Simulation summary

transition-state theory on HSE06-D3(BJ)//r2SCAN+rVV10 (no better than guessing on published processes) predicts that the initial uptake of HfCl4 after the inhibitor 3-hexyne (100 Pa; a full layer wherever it stays) on native molybdenum oxide, modeled as amorphous MoO3 with 4.1 OH groups per nm², compared with amorphous SiO2 with 4.1 OH groups per nm² (precursor at 10 Pa) (remark: r2SCAN+rVV10 missed its lab check on sticking probabilities; first steps on ideal surfaces, not a film's selectivity; one patch of a glass that a learned potential made; the slab has a lower form; this approach missed its lab check on selectivity; uptake on oxidised Mo is rough) has a log₁₀(r(oxidised Mo)/r(SiO2)), T = 150 °C of -0.2, a log₁₀(r(oxidised Mo)/r(SiO2)), T = 250 °C of -0.4 and a log₁₀(r(oxidised Mo)/r(SiO2)), T = 350 °C of -0.7.